HSE06+D3(BJ) run on TaMoS₃Te [P3m1] (remark: without LO-TO splitting) finished: top zone-centre optical mode = 476 cm^-1
GGA-PBEsol run on InGa₃P₃As [R3m], biaxial ε∥ = -0.5%, (0001) plane (remark: without LO-TO splitting) finished: top zone-centre optical mode = 363 cm^-1
GGA-PBEsol run on HfRuC [P6̄2m] (remark: without LO-TO splitting) finished: top zone-centre optical mode = 448 cm^-1
GGA-PBEsol run on NaBrF₂ [P6₃/mmc], -1% [0001] uniaxial strain (remark: without LO-TO splitting) finished: top zone-centre optical mode = 524 cm^-1
r²SCAN run on Rb2PdF3Cl [Amm2] (remark: without LO-TO splitting) finished: top zone-centre optical mode = 507 cm^-1
MACE-MPA-0 (machine-learned potential) run on Ba₃TiS₄O [R3m] (remark: without LO-TO splitting) finished: top zone-centre optical mode = 756 cm^-1
PET-OMat-S (machine-learned potential) run on Mg₃ZnSe₄ [P4̄3m] (remark: without LO-TO splitting) finished: top zone-centre optical mode = 298 cm^-1
PET-OMat-S (machine-learned potential) run on Ti₃Te₂Se [R32] (remark: without LO-TO splitting) finished: top zone-centre optical mode = 273 cm^-1
r²SCAN run on Ga5N4P [R3m] (remark: without LO-TO splitting) finished: top zone-centre optical mode = 676 cm^-1
GGA-PBEsol run on NbNi₄Ga [C2/m] (remark: without LO-TO splitting) finished: top zone-centre optical mode = 305 cm^-1
GGA-PBEsol run on Al₅N₂P₃ [R3m], -2.4% [112̄0] uniaxial strain (remark: without LO-TO splitting) finished: top zone-centre optical mode = 692 cm^-1
MACE-MPA-0+D3(BJ) (machine-learned potential) run on N2S3O [Cc], at 2 GPa (remark: doubtful: it relaxed to a cell whose proportions differ from the given one's by over 8%; without LO-TO splitting) finished: top zone-centre optical mode = 995 cm^-1